DFT results

When the (120) Ag<sub>2</sub>CdS<sub>4</sub>Ti surface (Pmn2<sub>1</sub>) is calculated with r2SCAN+rVV10, the surface energy γ is 0.4 J/m^2.